Calculated properties

| Formula | Case | Theory | Remark | s-channel spin population in the atom's projector augmented-wave sphere [electrons] | p-projected spin density integrated over the atomic PAW sphere [electrons] |
|---|---|---|---|---|---|
| a-InGaZnO4 at a low density of 5.53 g/cm³ | O atom (neighbours In at 2.06 Å (which has 5 O), In at 2.08 Å (5 O), In at 2.11 Å (5 O); 2.65 Å from the defect) at interstitial H (charge 0; as H on metal; nearest metals In at 2.1 Å, In at 2.7 Å, In at 2.8 Å, Zn at 3.0 Å and In at 3.4 Å) | LAK on r2SCAN geometries | a learned potential made the glass; this form is never the stable one in HSE06 | 0.001 | 0.022 |